monoclinic Ru2CoNiAl2 [P2/m]
functional: SevenNet-l3i5 (machine-learned potential)
average volume per atom: 13 Å3/atom

(11-20)-oriented A7 Sb surface, d_slab = 8.7 Å
functional: DFT-PBE
vacuum work function: 4.3 eV
experiment: Sb (R-3m): work function = 4.7 eV

tetragonal Cu2TlTe2 [I4/mmm]
functional: DFT-r2SCAN
DOS near EF (about ±0.2 eV): 0.336 states/eV per atom

Ni2GeSi [Pmn21]
functional: DFT-PBE
remark: without LO-TO splitting
highest-frequency Γ mode without LO–TO splitting: 379 1/cm

zinc-blende SiGe, Al incorporated on the Si sublattice, 1 out of 16
functional: MACE-MPA-0 (machine-learned potential)
energy of substitution: 0.1 eV

orthorhombic TiGeSi [Imm2]
functional: DFT-r2SCAN
DOS near EF (about ±0.4 eV): 0.491 states/eV per atom

TiZnTe4 [P2/m]
functional: DFT-PBEsol
cell parameter a: 5.806 Å
lattice parameter b: 3.817 Å
lattice constant c: 7.400 Å

HgI2-type ZnCl2, ultrathin sheet, 2 layers thick
functional: PBE+D3
conduction band minimum below the vacuum level: 3.6 eV

(010)-oriented Pt2Mo-type VNi2 surface, d_slab = 3.5 Å
functional: DFT (LDA)
DOS near EF (about ±0.2 eV): 2.105 states/eV per atom

tetragonal PbGe3 [P-4m2], neutral vacant Pb site, supercell of 32 atoms, under germanium-rich conditions
functional: SevenNet-l3i5 (machine-learned potential)
E_f: 1.1 eV

(11-20)-oriented rhombohedral CdBe4S3Se2 surface [R3m], d_slab = 7.2 Å
functional: DFT-r2SCAN
mean NN distance: 2.119 Å
film thickness (nucleus to nucleus): 6.675 Å
smallest interatomic separation: 2.008 Å

Cd3Hg2S4Se [Cm], neutral S interstitial, 30-atom cell
functional: DFT-PBE
maximum atomic displacement in the host lattice: 1.529 Å

monoclinic TiV3O8 [C2/m]
functional: r²SCAN+rVV10
DOS near EF (about ±0.4 eV): 0.423 states/eV per atom
spin polarization around the Fermi energy: 99.25 %
highest spin moment of any atom: 0.860 μ_B

(010)-oriented orthorhombic W3Mo2 surface [Fmmm], d_slab = 4.4 Å
functional: DFT-PBEsol
E_surf: 3.3 J m-2

orthorhombic SnAl2O4 [Ama2]
functional: SevenNet-0+D3(BJ) (machine-learned potential)
E_f: -2.6 eV/atom

Ni3Fe [I4/mmm], (100) surface, 7.0 Å film
functional: PET-OMat-S (machine-learned potential)
E_surf: 2.5 J m-2